alpha-Al2O3 [R-3c], C on Al's site next to Cl on O's site, charge +2, atom: O with 1 C at 1.30 Å and 2 Al at 1.97 to 2.06 Å, 1.3 Å from the defect / DFT (r2SCAN) / ground-state q_Bader(O) -1.36 e / change in O Bader charge relative to the perfect crystal 0.31 e